DFT results

Calculations on a (010)-oriented surface of barium palladium tin antimonide BaPd2SnSb (P2_1/m) (9.3 Å slab) with PBEsol+DMFT yield a computed band gap of 0.00 eV.
With r2SCAN, we obtain for a (010)-oriented surface of copper cadmium indium selenide Cu2CdIn2Se5 (Cm) (8.3 Å slab) a surface energy of 0.41 J m-2.
With PBEsol+DMFT, we obtain for a neutral zirconium-on-cobalt antisite defect (ZrCo) in Zr-Co-Cu compound ZrCoCu4 (F-43m) (24 atoms per supercell) a largest local d moment surviving at long times in the paramagnet of 0.626 Bohr magnetons and a maximum instantaneous local moment of a d shell of 1.535 Bohr magnetons.
Calculations on a (10-10)-oriented surface of Y-Pt-Ga-Sn compound Y3PtGa3Sn2 (P-62m) (12.5 Å slab) with optB88-vdW (remark: doubtful) yield a D(E) averaged from about 0.2 eV below to about 0.2 eV above E_F of 0.389 states/eV per atom.
With MS0, we obtain for TeAsCl (P3m1) a hole conductivity effective mass (directional harmonic mean) of 0.775 m0.
Calculations on a silicon-on-gallium substitution (SiGa) in Mg-Ga compound MgGa3 (Pm-3m) (substituted fraction x = 1/24) with PBEsol yield an avg. dopant–NN distance (12 neighbors) of 2.901 angstrom and a volumetric strain based on volume per atom of -0.092 %.
Calculations on the radium thallium tantalum oxide Ra2TlTaO6 (Fm-3m) with r2SCAN yield a volume of 15.4 Å3/atom.
With HSE06, we obtain for a (11-20)-oriented surface of In2Ga2BAs5 (R3m) (4.0 Å slab) a computed band gap of 2.20 eV.
With rev-vdW-DF2, we obtain for a titanium-on-tantalum substitution (TiTa) (site 1 of 2) in tantalum molybdenum aluminum nitride Ta2MoAlN2 (P2_1/m) (substituted fraction x = 1/8) a D(E) averaged from about 0.4 eV below to about 0.4 eV above E_F of 0.359 states/eV per atom.
Calculations on the Co-Cu-Ag-Al compound Co4Cu5AgAl4 (P-1) with MGGAC yield a D(E) averaged from about 0.4 eV below to about 0.4 eV above E_F of 0.553 states/eV per atom.
With HSE06, we obtain for La8P3Se5 (R-3m) a D(E) averaged from about 0.4 eV below to about 0.4 eV above E_F of 0.341 states/eV per atom.
With r2SCAN, we obtain for a (11-20)-oriented surface of platinum silver boride Pt2AgB (R3m) (6.0 Å slab) a mean nearest-neighbour (NN) spacing of 2.224 angstrom, a height difference between the highest and lowest nuclei in the film of 4.832 angstrom and a min. internuclear distance of 1.992 angstrom.
With HSE06, we obtain for the (001) surface of SbAlTe3 (P-1) (21.5 Å film) a VBM depth below vacuum of 4.62 eV.
With PBEsol, we obtain for Ga4BNP4 (Cm) an electron band mass of 0.32 m0.
Calculations on a neutral interstitial hydrogen atom (H_i) in Ca4La2As3O2 (I4/mmm) (44-atom supercell, elemental reference states) with vdW-DF-C09 (remark: doubtful: it includes the strain energy of another functional's geometry) yield an E_f of -0.84 eV.
With r2SCAN, we obtain for tetragonal FeSi2 a D(E) averaged from about 0.4 eV below to about 0.4 eV above E_F of 0.384 states/eV per atom.
With r2SCAN, we obtain for a (010)-oriented surface of Ni-Al compound Ni5Al (Pmmn) (11.1 Å slab) a surface energy of 2.56 J m-2.
Calculations on a (001)-oriented surface of Sc-Sn-Bi compound Sc5SnBi4 (I4/m) (8.9 Å slab) with LDA (remark: doubtful: it includes the strain energy of another functional's geometry) yield a surface energy of 0.74 J m-2.
With PET-OMat-S (machine-learned potential), we obtain for Cu2ZnSiSSe3 (Cm) a VRH shear modulus G of 30.54 GPa, a VRH Young's modulus of 79.59 GPa, a polycrystalline Poisson's ratio ν (Hill average) of 0.303, a polycrystalline longitudinal elastic wave velocity v_l of 4.710 km/s, a S-wave velocity of the polycrystalline material of 2.504 km/s and a Θ_D (elastic) of 302.6 K.
With HSE12s, we obtain for the lithium rhodium sulfide LiRhS2 (P-3m1) a bulk modulus B_0 of 79 GPa.
Calculations on Ca4Al6O13 (I-43m) with r²SCAN+D3(BJ) yield a computed widest band gap in the vicinity of the Fermi level of 4.563 eV and a computed ε(lowest unoccupied) − ε(highest occupied) of 4.563 eV.
With PET-MAD-S 1.6 (machine-learned potential), we obtain for a neutral interstitial hydrogen atom (H_i) in calcium magnesium antimonide CaMgSb2 (Pmmn) (32-atom supercell, elemental reference states) (remark: doubtful: the cells may differ in a second way, such as a distortion that only some of them made, so their differences needn't come from the stated change) an E_f of 0.58 eV.
With PBEsol, we obtain for a neutral silicon-site vacancy (VSi) (site 4 of 9) in tin silicide SnSi3 (P3m1) (supercell size: 36 atoms, chemical potential limit: Si-rich) an E_f of 3.11 eV.
Calculations on a (110)-oriented surface of tungsten oxide WO2 (Fm-3m) (8.6 Å slab) with PBEsol yield a D(E) averaged from about 0.2 eV below to about 0.2 eV above E_F of 0.914 states/eV per atom.
With optPBE-vdW, we obtain for a (110)-oriented surface of Pt-Cu compound PtCu (Pmc2_1) (11.4 Å slab) a vacuum work function of 5.24 eV.
With N12, we obtain for the Mg-Ag-Ga compound Mg3Ag2Ga9 (C2/m) (remark: doubtful: it includes the strain energy of another functional's geometry) a formation energy per atom of -0.13 eV/atom.
With PBEsol, we obtain for a film, in (10-10) orientation, of Ca-Mg-In compound Ca2MgIn6 (roughly 11 angstroms thick, using the ordered phase's crystallographic axes, outermost indium atoms replaced by gallium) a vacuum work function of 3.44 eV.
With r2SCAN, we obtain for Zn substituting for Pt in WPt4 (C2/m) (1 in 24) a unit-cell edge length a of 8.849 angstrom, a b of 3.897 angstrom, a c lattice constant of 6.263 angstrom, an avg. dopant–NN distance (12 neighbors) of 2.764 angstrom and a volumetric strain based on volume per atom of -0.216 %.
With HSE06, we obtain for a neutral oxygen-site vacancy (VO) (5-fold site) in lithium barium tantalum oxide LiBa4Ta3O12 (Im-3m) (40-atom supercell, elemental reference states) (remark: doubtful: it includes the strain energy of another functional's geometry) an E_f of 6.23 eV.
With HSE06, we obtain for a (11-20)-oriented surface of HgSbP (P3m1) (5.8 Å slab) an electron affinity (EA) of 3.67 eV.
Calculations on the Ru-Pt-Zn compound Ru3PtZn (C2/c) with HSE06 yield a D(E) averaged from about 0.4 eV below to about 0.4 eV above E_F of 0.642 states/eV per atom.
With HISS, we obtain for a (100)-oriented surface of Zr-Ti-Cu compound ZrTiCu (P4/nmm) (7.6 Å slab) a vacuum work function of 3.34 eV.